DFT results

chalcopyrite CdP$_2$Si, -1.5% equibiaxial strain in (001) by HSE → mean electron effective mass 0.32 m_e
Br$_4$Cd$_2$I$_4$PbSn [P-1], +1.5% equibiaxial strain in (100) by r2SCAN+rVV10+SOC → mean electron effective mass 0.63 m_e
Al$_3$AsN$_2$ [Cmc2$_1$], +2.25% equibiaxial strain in (001) by r²SCAN → mean electron effective mass 0.34 m_e
SSeSnZn [P3m1], +1% equibiaxial strain in (0001) by rev-vdW-DF2 → mean electron effective mass 0.13 m_e
Bi$_4$SSe$_3$Te$_2$ [R3m] by rev-vdW-DF2 → mean electron effective mass 0.13 m_e
Br$_5$ClHfK$_2$ [I4mm] by r²SCAN (remark: doubtful) → mean electron effective mass 1.31 m_e
zinc-blende GaN [F-43m], -1.6% uniaxial deformation along [110] by GLLB-SC → mean electron effective mass 0.18 m_e; vs experimental value: unstrained GaN (zincblende, F-43m): electron mass 0.15 m_e (band edge)
C$_8$H$_6$F$_4$ [P-1] by r2SCAN+D3(BJ) (remark: doubtful) → mean electron effective mass 2.33 m_e
MgCd3Hf4N8 [C2] by revTPSS → mean electron effective mass 0.45 m_e
C10H6Cl2N2S2 [P-1], at 1 GPa by HSE06+D3(BJ) → mean electron effective mass 0.82 m_e
MgBi2O4 [C2/m], at 1.5 GPa by r²SCAN → mean electron effective mass 0.69 m_e
Bi$_2$Li$_2$Th [P-3m1], at 1 GPa by r2SCAN+rVV10 → mean electron effective mass 0.40 m_e
Ne [Im-3m] by DFT-LDA → mean electron effective mass 0.72 m_e; vs experimental value: Ne (solid, Fm-3m): electron mass 0.5 m_e (from Wannier series of CH3I impurity, impurity exciton spectra)
C$_{18}$H$_{18}$Br$_2$N$_2$O$_2$ [P-1], at 1 GPa by HSE06+D3(BJ) (remark: doubtful) → mean electron effective mass 2.39 m_e
BrClIY [P-1], +0.5% uniaxial deformation along [010] by r2SCAN+D3(BJ) → mean electron effective mass 1.27 m_e
HgN$_3$O$_6$Tl [R3] by vdW-DF-cx → mean electron effective mass 0.50 m_e